First-principles data

According to PBEsol ΔSCF on r2SCAN+rVV10 geometries, a surface Ta atom (bonded to 3 N, and to 2 C, O and Mo of the adsorbate; level with the adsorbate-free surface's top heavy atom) beside reacted Mo(CO)6 (split into C5MoO5 (on Ta) and CO (on Ta)) on bare θ-TaN(0001), ending in Ta (coverage 1.12 per nm²) (remark: its lab check passed, but had no case like this; the surface is metastable, as it has a lower form; other products may be lower) has a XPS chemical shift of Ta 4f7/2 from the substrate component of -0.13 eV.